Computed values

crystal, space group, system, functional, result, measured
orthorhombic barium nickel silicide (BaNi2Si), Pmmn, -, r2SCAN meta-GGA, shear modulus 25 GPa; Young's modulus 66 GPa, -
orthorhombic iron indium vanadium oxide (FeIn8V7O32), Fmm2, -, r2SCAN meta-GGA, energy of formation -2.2 eV per atom, -
(112)-oriented tetragonal intermetallic TiFePd6 surface, P4/mmm, -, r2SCAN meta-GGA, adsorption energy of O by r2SCAN -0.73 eV; adsorption energy of OOH by r2SCAN 2.45 eV; adsorption energy of O less that of OOH by r2SCAN -3.18 eV, -
orthorhombic lanthanum iridium oxide (La2IrO6), P212121, -, r2SCAN meta-GGA, shear modulus 44 GPa; Young's modulus 118 GPa, -
trigonal hafnium titanium nitride (Hf2Ti3N4), P-3m1, -, r2SCAN meta-GGA, density 8.96 g/cm³; energy above competing phases 65 meV/atom; cohesive energy 6.84 eV/atom; states at Fermi level 0.37 per eV per atom, -
triclinic copper gallium osmium oxide (Cu8Ga7OsO16), P1, -, r2SCANh, density 6.44 g/cm³; energy above competing phases 228 meV/atom, -
V3CAs, Cmcm, -, DFT (PBEsol), calculated band gap 0.0 eV, -
(110)-oriented tetragonal intermetallic Ta4W2Mo3 surface, I4/mmm, -, r2SCAN meta-GGA, surface energy 3.0 J/m², -
orthorhombic scandium gallium telluride (Sc2GaTe), Cmcm, "neutral point defect V_Ga, Ga-rich conditions", DFT (PBEsol), defect formation energy 2.7 eV, -
orthorhombic intermetallic Os5Pt, Cmmm, -, r2SCAN meta-GGA, energy of formation 0.2 eV per atom, -
monoclinic ordered Sc0.125Ga0.875N, Cm, -, r2SCAN meta-GGA, net moment 0.0 μB per atom, -
monoclinic LaKSiSe4, P21, -, r2SCAN+rVV10, energy of formation -1.5 eV per atom, -
orthorhombic BaBiO4B, Pnma, -, r2SCAN+rVV10, volume 15 Å³ per atom, -
Ag8Cu8Zn8Sn7ReSe32, I-4, -, r2SCAN+rVV10, bulk modulus 63 GPa, -
Ag2(NO3)I, P212121, -, r2SCAN meta-GGA, bulk modulus 35 GPa, -
monoclinic InZn2PN4, Pc, -, r2SCAN meta-GGA, volume 12 Å³ per atom, -
tetragonal ThOTe, P4/nmm, -, r2SCAN meta-GGA, density 8.52 g/cm³; energy above competing phases -92 meV/atom; cohesive energy 6.58 eV/atom, "density = 9.72 g/cm³ (PbFCl type, X-ray density, X-ray diffraction)"
LiBi4Cu3W8O32, P-1, -, HSE06 hybrid DFT, calculated band gap 2.6 eV, -
tetragonal zirconium nickel silicide (ZrNi2Si2), I4/mmm, point defect Br_i, r2SCAN meta-GGA, volume that one added Br atom takes up 30.7 Å³; change of the cell's net moment with one Br atom added 0.00 μB, -
Mg4AgIn7, C2/m, -, r2SCAN+rVV10, net moment 0.0 μB per atom, -
orthorhombic ordered Mg0.4Cd0.2Zn0.4Se, Imm2, -, r2SCAN meta-GGA, calculated band gap 1.9 eV, -
AgMg2GaS4, Pmn21, (110) surface, r2SCAN+rVV10, surface energy 0.6 J/m², -
tetragonal Y5SiTe4, I4/m, -, r2SCAN+rVV10, bulk modulus 66 GPa, -
C4N5S3, P21/c, -, DD-RSH-CAM, calculated excess of the least direct gap over the band gap by DD-RSH-CAM 0.01 eV, -
half-Heusler BiNiGd, -, -, r2SCAN meta-GGA, energy of formation -0.7 eV per atom, -
olivine ZnEr2S4, -, point defect Si_S, "the study of a defect (r2SCAN, against HSE06's band edges)", "defect's formation energy in mid-gap, under the growth that favours it 3.26 eV; defect's formation energy in mid-gap on its cheapest site, under the growth that favours it 3.26 eV", -
hexagonal Sn6SiO8, P63mc, -, HSE06 hybrid DFT, calculated least direct gap 2.54 eV, -
monoclinic lanthanum bismuth oxide (LaBiO3), C2/c, -, r2SCAN+rVV10, shear modulus 16 GPa; Young's modulus 44 GPa, -
Y5Ge6, Cmmm, (131) surface, r2SCAN meta-GGA, surface energy 0.9 J/m², -
orthorhombic Sr2OI2, Ibam, -, "an estimate of Ce³⁺'s light (r2SCAN+U ΔSCF and a learned potential's force constants, scaled to measurement)", estimated energy of Ce³⁺'s 5d-4f emission 2.69 eV, -
hexagonal calcium palladium arsenide (Ca2Pd4As3), P-62m, (20-21) facet, r2SCAN meta-GGA, surface energy 0.9 J/m², -
orthorhombic hafnium platinum silicide (HfPtSi), Pnma, -, DFT (PBEsol), bulk modulus 208 GPa, -